Computed values

We ran HSE06+D3 on p-chloranil (C<sub>6</sub>Cl<sub>4</sub>O<sub>2</sub>) (+1.5% biaxial strain in the (001) plane) and found that its theoretical E<sub>g</sub> is 2.6 eV.